First-principles data

Compound & Space group & Case & Method & Remark & Result \\
\hline
4H-SiC(0001) with all other sites capped by H & - & reaction SiH3Cl(g) → SiH3* + Cl* (dissociative adsorption) at two neighbouring top atoms (bare Si and bare Si), 0.98 nm² surface cell & r2SCAN+rVV10 & its electronic state is in doubt & TS distance between the two Si atoms that become bonded 3.60 Å; transition-state interatomic distance of the Cl–Si bond made in the reaction 2.86 Å; R(Si-Cl) in the transition-state geometry, bond broken 2.09 Å; lower bound on ν$_{imag}$ at the transition state 186 1/cm \\
Au2Be & I4/mmm & averaged over orientations, single crystal with fully diffuse surfaces & PBEsol + a Boltzmann size-effect model & not checked against measurements; its bulk resistivity comes from a calculation that missed its lab check & 295 K resistivity of a 5 nm-thick film 14.7 micro-ohm cm; 295 K resistivity of a 10 nm-thick film 10.9 micro-ohm cm; 295 K resistivity of a 20 nm-thick film 8.79 micro-ohm cm; 295 K resistivity of a 50 nm-thick film 7.52 micro-ohm cm \\
gas-phase reaction HfMe → Hf + Me & - & - & ωB97M-V//PBE0-D3(BJ) & not checked against measurements; spin-orbit coupling is treated only roughly & enthalpy of bond dissociation at 298 K 264.5 kJ mol⁻¹; reaction Gibbs free energy at 298 K and 1 bar 233 kJ mol⁻¹; reaction Gibbs free energy at 500 K and 1 bar 211 kJ mol⁻¹; reaction Gibbs free energy at 700 K and 1 bar 189 kJ mol⁻¹ \\
non-crystalline InGaZnO$_{4}$ & - & Ga atom (neighbours O at 1.92, 1.95, 1.98, 2.00 and 2.03 Å; H at 1.83 Å; nearest metal Zn at 2.85 Å; 1.83 Å from the defect) at interstitial H (charge -1; as H on metal; nearest metals Ga at 1.8 Å, In at 1.9 Å, Ga at 2.7 Å, Zn at 3.0 Å and In at 3.1 Å) & HSE06 on r2SCAN geometries & such values missed their lab check; a learned potential made the glass; usually not the lowest form at this charge & C_Q(⁷¹Ga) 10.6 MHz; η$_{Q}$ 0.40 \\
substitutional Cu at the Ni site 0.3 Å below the Ni/Si-terminated NiSi(111) surface & - & crystal axes b, a, c in order of increasing length & RPBE on rescaled rev-vdW-DF2 geometries & the same calculation in rev-vdW-DF2 missed its lab check on pure metals & incorporation energy of Cu in place of Ni with respect to crystalline Cu and ferromagnetic crystalline Ni 0.83 eV; energy change on moving the impurity to this site from an equivalent site 4.0 Å below the surface -0.40 eV \\
the gas-phase reaction AlMeCl2(AsH3) → AlMeCl2 + AsH3 & - & - & a collision-limit estimate on r2SCAN-D4//PBE0-D3(BJ) & not checked against measurements & upper bound on log10(k∞/s⁻¹) at 200 °C 11.7; upper bound on log10(k∞/s⁻¹) at 300 °C 12.6 \\
a Si dangling bond (backed by three C) near the interface of SiO2 on 4H-SiC(11-20) & - & 0.8 Å into the 4H-SiC from interface 1 & TASK & one site in one model; shallow levels aren't counted & lowest-formation-energy charge state with the Fermi level at the valence band edge of 4H-SiC 1 e; defect charge state with the Fermi level at the conduction band edge of 4H-SiC -1 e \\
aqueous cleavage of the Si-Si bond of Si(SiH3)(NH2)(OH)-SiH3 (a cluster model of silicon with nitrogen) by water & - & associative mechanism, in pure water, 3 extra water molecules treated explicitly & ωB97M-V/SMD//B3LYP-D4 & this method missed its lab check & G(reactant complex) − G(separated reactants) at 25 °C 15.8 kJ mol⁻¹; first transition-state Gibbs energy referenced to infinitely separated reactants (silicon–oxygen bond formation and 2 hydrogen transfers, 25 °C) 72.7 kJ mol⁻¹; G$_{rel}$ of the intermediate (adduct, 25 °C, separated reactants as reference) 1.2 kJ mol⁻¹; Gibbs free energy of TS2 (Si–Si cleavage and H transfer) relative to the separated reactants at 25 °C 48.2 kJ mol⁻¹; relative Gibbs energy of the post-reaction complex (25 °C, separated reactants as zero) -109.6 kJ mol⁻¹ \\
amorphous Ga-Zn mixed oxide with a molar Ga-to-Zn ratio of 1:2 & - & Ga atom (bonded to 5 O; 3.99 Å from the defect) at an O vacancy holding one H (charge +1; as H on metal; the missing O was bonded to 2 Ga and 1 Zn; nearest metals Ga at 1.8 Å, Zn at 1.9 Å, Zn at 2.5 Å, Ga at 3.2 Å and Zn at 3.6 Å) & HSE06 on r2SCAN geometries & such values missed their lab check; a learned potential made the glass; includes a lasting rearrangement of the glass; the sign means little, as η is near 1 & C_Q(⁷¹Ga) -32.2 MHz \\
gaseous O2CH⁻ & - & singlet, anion of: the neutral radical of the formato ligand & ωB97X-D3(BJ) & - & Hirshfeld charge on each O atom -0.48 e; CH group charge (Hirshfeld) -0.04 e \\
F-43m SiGe with [B_Ge] = 1.5×10²¹ cm⁻³ (6.25% of Ge sites) & - & ordered alloy, neutral dopants in a periodic supercell, undoped r2SCAN lattice parameters, without SOC & HSE06 on r2SCAN geometries & not checked against measurements & number of valence-band holes per acceptor 1; calculated energy gap of the pure host crystal 1.091 eV \\
C diffusion in bulk bcc Mo & - & - & DFT-PBEsol & the same calculation in r2SCAN missed its lab check & substitutional C energy relative to the most stable C site there 1.29 eV; ΔE(C_i) relative to the most stable C state there 0.00 eV \\
(2×1) phase of H-capped Si(001) & - & reaction Ga(CH3)3(g) + H* → Ga(CH3)2* + CH4(g) (exchange with a surface group; the two bonds swap partners) at a surface Si atom, 2.36 nm² supercell & transition-state theory on HSE06-D3(BJ)//r2SCAN+rVV10 with a ωB97M-V cluster correction & not checked against measurements & base-10 log of the elementary-step rate constant, in s⁻¹, from the adsorbed initial state at 800 °C 5.6; base-10 log of the elementary-step rate constant, in s⁻¹, from the adsorbed initial state at 1000 °C 6.6 \\
an adlayer of CN on Si-terminated IrSi(011) (axes b < a < c) & - & 1.57 nm² cell & rev-vdW-DF2 & not checked against measurements; the surface itself rearranges; lies above a mixture of thinner and denser layers in rev-vdW-DF2 & Ē_f per adsorbate (θ = 8.9 nm⁻², zero of energy: CH$_{4}$(g), NH$_{3}$(g), H$_{2}$(g)) 2.65 eV \\
wurtzite BeO & P63mc & Sb on Be's site & DD-RSH-CAM & a charge may not be stable & zero-phonon line energy E$_{ZPL}$ for capture of an electron by the defect with charge +2 7.03 eV; lattice relaxation energy for electron capture by the +2 charge state 1.37 eV; mean phonon energy E$_{ph}$ for capture of an electron by the +2 charge state 102 meV; lower bound on the electron–phonon coupling strength (Huang–Rhys S) for electron capture at defect charge +2 13.4; classical energy barrier to non-radiative electron capture by the defect in charge state +2 5.85 eV; luminescence peak if a centre of charge +2 captures an electron radiatively 5.66 eV \\
the aqueous cleavage of the Ge-Ge bond of GeH3-GeH3 (a cluster model of germanium) by HF2⁻ & - & 3 further explicit waters, etchant at 1 mol/L, direct path with no adduct & ωB97M-V/SMD//B3LYP-D4 & this method missed its lab check; in ωB97M-V/SMD it lies below a neighboring minimum, so is no barrier from that side & ΔG‡(TS2, H transfer) measured from the separated reactants at 25 °C 135.9 kJ mol⁻¹ \\